First-principles data

At the RPBE molecular dynamics level, one impact of a neutral 25 eV Ar atom on a-SiO2 with an areal Si-CH3 density of 4.1 per nm² (incident along the normal, aimed at a point 0.1 Å from the middle of the widest gap between the top atoms, on a line that passes 1.83 Å from O 1.7 Å below the top and 1.53 Å from O 2.5 Å below the top, slab at 0 K) (remark: not checked against measurements; one trajectory, not a mean; a learned potential made the glass) shows a kinetic energy of the scattered Ar of 1.95 eV and a percentage of initial kinetic energy retained by the reflected argon of 7.8 %.